ωB97X-D3(BJ) run on the transition state of the gas-phase protolysis Ti(OH)3Br + H2O → Ti(OH)4 + HBr, singlet path finished: H-Br distance (forming bond) = 1.61 angstrom, H–Br Mayer bond order (forming bond) = 0.66
ωB97X-D3(BJ) run on the product complex of the gas-phase protolysis WBr5 + HN(CH3)2 → W(N(CH3)2)Br4 + HBr, doublet finished: H–Br distance (bond formed in the reaction) = 1.43 angstrom, hydrogen-bromine bond order from Mayer analysis for the bond that the reaction forms = 0.93